anatase O2Ti (space group I41/amd), Co(Ti) defect, charge +1, spin 1, about Cs symmetry, nucleus: Ti with 6 O at 1.93 to 1.97 Å, 3.72 Å from the atom with the most spin; DD-PBE0 on HSE06 geometries (remark: hardly checked against measurements for such a metal; a lower, rearranged state exists); isotropic part of the ⁴⁷Ti hyperfine tensor -0.95 MHz; axial component of the ⁴⁷Ti hyperfine tensor, (A∥ − a_iso)/2 -0.23 MHz
m-HfO2, (Ti(Hf) + Y(Hf)) complex, charge 0, spin 1/2, about C1 symmetry, nucleus: Ti with 6 O at 1.84 to 2.15 Å, part of the defect, 2.79 Å from the atom with the most spin; r2SCAN on HSE06 geometries (remark: transition-metal guests' couplings missed their lab check; a lower, rearranged state exists; in a test radical the isotropic part was over 25% off the all-electron value); isotropic part of the ⁴⁷Ti hyperfine tensor 2.11 MHz; axial component of the ⁴⁷Ti hyperfine tensor, (A∥ − a_iso)/2 0.07 MHz